PdAg [I4_1/amd]; PBEsol; resistivity times mean free path, ρλ (along c): 18.41 10⁻¹⁶ Ω m²